Simulation summary

1. InGaMgO4 (R3m), +3.6% shear strain between [1-100] and [0001]: r²SCAN calculated Eg^dir 3.095 eV
2. I2 Nb1 P2 Sc1 (Pm, monoclinic): vdW-DF-C09 calculated Eg^dir 0.753 eV
3. Li2TaSbO6 (C2/m): PBE+U calculated Eg^dir 3.112 eV
4. Hf2 Li6 O7 (C2/c, monoclinic), -1.5% (001) biaxial strain: HSE06@PBE calculated Eg^dir 5.955 eV
5. Al1 B2 Ga1 N4 (Cm, monoclinic), +2.4% equibiaxial strain in (001), other strain components zero: GGA-PBEsol calculated Eg^dir 3.771 eV
6. Au1 Cs1 O1 (Cmcm, orthorhombic): GW (G0W0 from LDA) calculated Eg^dir 2.649 eV
7. 4H-SnS2: r2SCAN+D3(BJ) calculated Eg^dir 1.747 eV; vs lab value: SnS2 (CdI2 type (C6), P-3m1): smallest direct gap = 2.88 eV (direct transition, optical absorption)
8. Ge3 N8 Si1 Sn2 (Cm, monoclinic): HSE06@PBE calculated Eg^dir 2.336 eV